Simulation summary

According to r²SCAN+rVV10, Pt3RhNi2Al6 in I4mm (remark: doubtful: the cell and its end members may not have kept one structure) has a ΔH_mix relative to Rh2NiAl3 (P4/mmm) and Pt2NiAl3 (P4/mmm) of -4.091 meV atom⁻¹.